Computed values

We ran HSE06 on Li2Zn2AsP [P-4m2] (remark: doubtful: it includes the strain energy of another functional's geometry) and found that its alloy formation enthalpy from the F4̄3m parent compounds LiZnP and LiZnAs is 4.605 meV atom⁻¹.